DFT results

the cleavage of the Si-N bond in Si(NH2)2(OH)-NH2 (a Si3N4 model cluster) by aqueous F⁻ (with 3 extra explicit water molecules and 1 M etchant, via an associative route) was studied in r2SCAN-D4/SMD//B3LYP-D4 (remark: this method missed its lab check; ωB97M-V's Si-N barriers are far below those from measured etch rates), where its effective activation Gibbs energy at 25 °C (maximum rise above the lowest preceding minimum, reactants included) equals 53.8 kJ/mol and its decadic logarithm of the Eyring–Polanyi rate per bond in s⁻¹ at 25 °C with etchant at 1 mol dm⁻³ equals 3.4.

Within rev-vdW-DF2, one Mn atom on a free-standing pristine NbS2 monolayer with the trigonal prismatic 1H structure (in its adsorbed configuration) is found to have a net atomic charge of Mn from Bader analysis of 0.93 e, a Mn magnetic moment (Hirshfeld) of 3.64 μB, a total spin moment of the cell of 4.5 μB, a d_min(Mn–S) of 2.20 Å and a d_min(Mn–Nb) of 3.00 Å.

scission of CH3NH2* into CH3NH* and H* on Si-terminated MnP-type RhSi(011) (cell axes ordered b < a < c) was studied in RPBE//rev-vdW-DF2 (remark: not checked against measurements), where its surface reaction energy ΔE, each adsorbate in its own cell equals 0.00 eV.

The etch step (*Ge)(*GeH)2GeCl + HCl(g) → (*Ge)(*GeH)GeCl2 + *GeH2 (HCl breaking the Ge-Ge chain bond) on H-terminated Ge(110) (one H per surface Ge atom) (supercell cross-section 1.36 nm²) was studied in HSE06-D3(BJ)//r2SCAN+rVV10 (remark: not checked against measurements), where its energy change on forming the product from the separated reactants equals 1.02 eV.